Calculated properties

Task: estimate the RPBE//rev-vdW-DF2 result for the loss of one F atom from adsorbed MoF₆ to the Mo(321) surface, leaving MoF₅* and F*, at a hydrogen precoverage of 10.8 atoms per nm² (cell cross-section 1.11 nm^2) (remark: an adsorbed state may be short-lived; a ligand has nearly left the adsorbed molecule; further bonds break past the saddle).
Answer: barrier height from the adsorbed reactant to the transition state 0.00 eV

Q: What does DD-PBE0 on HSE06 geometries give for a zirconium atom occupying a silicon lattice site paired with hydrogen in an interstitial position in α-quartz SiO₂ (charge 0, spin 1/2, about C1 symmetry, nucleus: O with 2 Si at 1.61 to 1.62 Å, 3.36 Å from the atom with the most spin) (remark: this charge is never the stable one)?
A: The a_iso(¹⁷O) is -15.0 MHz, the oxygen-17 anisotropic hyperfine constant b, defined by A∥ = a + 2b is -1.32 MHz, the oxygen-17 quadrupole coupling constant (QCC) is -5.50 MHz and the spin density integrated over the atom's Voronoi cell is 0.034 electrons.

Task: estimate the HISS result for V_Ga + H near the interface of an amorphous Al₂O₃ film on amorphous InGaZnO₄ (z = 2.2 Å into amorphous InGaZnO₄, with z = 0 at interface 1) (remark: one site in one model; the passivant doesn't stay bonded at the defect; includes a wider rearrangement of the stack; its depth differs with its charge; the same calculation in HSE06 missed its lab check).
Answer: (+2/0) charge transition level above the a-InGaZnO₄ VBM 2.14 eV

Task: estimate the DD-PBE0 on HSE06 geometries result for vanadium in an interstitial position in Si-I (charge 0, spin 5/2, about Td symmetry, nucleus: V with 10 Si at 2.49 to 2.73 Å, part of the defect and with the most spin) (remark: not checked against measurements; the ground state is unsure).
Answer: eQV_zz/h (⁵¹V) 0.00 MHz

Q: What does r²SCAN give for an In atom (bonded to 5 O; 3.92 Å from the defect) at interstitial H (charge -1; as H on metal; nearest metals In at 1.9 Å, In at 2.1 Å, In at 3.6 Å, In at 3.7 Å and In at 3.8 Å) in amorphous In-Zn oxide (In:Zn = 2:1) (remark: not checked against measurements; a learned potential made the glass; usually not the lowest form at this charge; without the cell's charged background, about 0.2 eV higher per unit of positive charge; with the core hole its sign may differ)?
A: The initial-state In 1s binding energy relative to the average for indium in the defect-free film is -0.03 eV and the In 1s binding energy shift without final-state effects, relative to the same atom in the absence of the defect is 0.01 eV.

Task: estimate the r2SCAN on HSE06 geometries result for a copper atom occupying a gallium lattice site in hexagonal GaN (charge 0, spin 1, about Cs symmetry, nucleus: N with 3 Ga at 1.91 to 1.95 Å and 1 Cu at 1.96 Å, 1.96 Å from the atom with the most spin, mean of 2 alike).
Answer: e²Qq/h (¹⁴N) -1.01 MHz and spin density integrated over the atom's Voronoi cell 0.158 electrons

Task: estimate the harmonic transition-state theory on RPBE//rev-vdW-DF2 result for the reaction NH2* → NH* + H* on Si-terminated PtSi(011) (axes b < a < c) (remark: the surface itself rearranges).
Answer: log10(k_rev/s⁻¹) at 300 °C, per site at unit coverages 4.0

Q: What does ωB97X-D3(BJ) give for gaseous BiH2 (name: bismuth dihydride)?
A: The net atomic charge of bismuth in the Hirshfeld scheme is 0.15 e, the Hirshfeld (stockholder) charge of each H atom is -0.07 e, the net Hirshfeld spin population at the Bi site is 0.97 and the Hirshfeld ρs per H atom is 0.01.